DFT results

Ti3N4 (Pnma), with the lattice vectors of Zr3N4
functional: hybrid DFT (HSE06)
remark: doubtful: a control may not isolate what it is meant to, or may not be quite as described
calculated Eg^dir: 1.969 eV

ordered IrI2.5Br0.5 (Cm)
functional: optPBE-vdW
calculated Eg^dir: 1.216 eV

BiAsTe3 (R3m)
functional: r²SCAN+D3(BJ)
calculated Eg^dir: 0.568 eV

W3MoO12 (I4mm)
functional: MS2
calculated Eg^dir: 0.502 eV